Computed values

## monoclinic FeZnAsCl (Cm, No. 8), -1.2% (001) biaxial strain
PBE+D3(BJ) results
mean atomic volume: 22.0 Å3/atom

## rhombohedral TiWC$_2$ (R$\bar{3}$m, No. 166), lattice fixed to that of ZrWC$_2$
r2SCAN meta-GGA results
electronic density of states near the Fermi level (within about 0.2 eV): 0.354 states/eV per atom
mean Fermi speed: 5.294 10⁵ m/s

## orthorhombic AuSn (Pnma, No. 62)
WC results
computed energy band gap: 0.00 eV
experimental value: AuSn (B8_1, P63/mmc): band gap 0 eV (a metal, no gap)

## trigonal Cd$_2$Sb$_2$Te$_5$ (P$\bar{3}$m1, No. 164), +0.75% strain applied along the [11$\bar{2}$0] axis
DFT-LDA results
mean atomic volume: 29.1 Å3/atom